| formula | symmetry | system | theory | remark | mean outward relaxation of the nearest neighbours around the defect [Å] | max. displacement of host atoms [Å] |
|---|---|---|---|---|---|---|
| MnPd4Zn | P21/m | neutral Zn-on-Pd antisite (next to 1 Mn, 8 Pd and 4 Zn), 24-atom cell | PBE | not the ground state | -0.009 | 0.156 |
| MnP-type palladium monosilicide | Pnma, orthorhombic | neutral silicon monovacancy (VSi), 32-atom cell | r2SCAN | - | 0.010 | 0.102 |
| Au2PbP2 | Cmcm, orthorhombic | neutral phosphorus monovacancy (VP), 30-atom cell | PBEsol | - | -0.016 | 1.606 |
| TiPt8 | I4/mmm, tetragonal | neutral titanium on the platinum site (TiPt) (next to 11 Pt and 1 Ti), 27-atom cell | PBE | - | -0.035 | 0.102 |
| NbVN2 | Pmm2, orthorhombic | neutral nitrogen monovacancy (v_N) (next to 2 Nb and 4 V), 32-atom cell | PBE | - | 0.035 | 0.062 |
| titanium monosilicide | Cmmm, orthorhombic | neutral titanium monovacancy (VTi), 32-atom cell | r2SCAN | - | -0.059 | 0.133 |
| hafnium dioxide | P42/nmc, tetragonal | neutral hafnium monovacancy (VHf), 24-atom cell | r2SCAN | - | 0.095 | 0.290 |
| Li2FeNiO4 | I-4m2, tetragonal | neutral nickel on the lithium site (NiLi) (site 2 of 2), 32-atom cell | PBEsol | - | -0.035 | 0.095 |
| PbSi4Ge5 | Cm, monoclinic | neutral lead on the silicon site (PbSi) (site 4 of 4), 30-atom cell | PBEsol | - | 0.229 | 0.231 |
| ZrSnS4 | Imma | neutral Sn-on-S antisite (next to 2 Sn and 1 Zr), 24-atom cell | r2SCAN | - | 0.087 | 0.587 |
| InAlN2 | I-42d, tetragonal | neutral indium monovacancy (VIn), 32-atom cell | r2SCAN | - | 0.327 | 0.331 |
| HT-lithium cobaltate | - | neutral oxygen monovacancy (VO), 28-atom cell | PBEsol | - | 0.017 | 0.096 |
| In2GaPAs2 | Imm2, orthorhombic | neutral indium on the gallium site (InGa), 30-atom cell | PBEsol | - | 0.146 | 0.149 |
| ZrTiSi4 | Amm2, orthorhombic | neutral silicon monovacancy (VSi) (site 4 of 4), 54-atom cell | PBEsol | - | -0.029 | 0.093 |
| Hf3C2N | I4/mmm, tetragonal | neutral hafnium monovacancy (VHf) (next to 5 C and 1 N), 30-atom cell | PBEsol | - | 0.088 | 0.117 |
| GeSi2N4 | Pm, monoclinic | neutral nitrogen monovacancy (VN) (site 1 of 8), 28-atom cell | PBEsol | - | -0.097 | 0.385 |
| Zn2SSe | P3m1, trigonal | neutral sulfur monovacancy (VS) (site 1 of 3), 48-atom cell | PBEsol | - | -0.196 | 0.677 |
| MgZnO2 | R-3m, rhombohedral | neutral zinc monovacancy (VZn), 28-atom cell | PBE | - | 0.140 | 0.144 |
| Ti2CN | P4/mmm | neutral N vacancy, under +1% of biaxial strain in the (001) plane, 32-atom cell | PBEsol | - | 0.109 | 0.109 |
| Al4HfZrC5 | R3m | neutral C vacancy (site 5 of 5), 33-atom cell | LDA | - | 0.092 | 0.483 |
| W2Mo2Se7Te | P3m1 | neutral Se vacancy (site 5 of 7), 36-atom cell | PBE+D3(BJ) | - | -0.075 | 0.083 |
| nickel disilicide | I4/mcm, tetragonal | neutral silicon monovacancy (VSi), under +0.8% of biaxial strain in the (001) plane, 24-atom cell | PBEsol | - | 0.121 | 0.193 |
| InAl2P2As | P3m1, trigonal | neutral aluminum monovacancy (VAl) (next to 1 As and 3 P), 24-atom cell | PBEsol | - | -0.062 | 0.306 |
| Ta3V3B4 | P2/m, monoclinic | neutral tantalum monovacancy (v_Ta) (12-fold site), 30-atom cell | r2SCAN | - | -0.018 | 0.087 |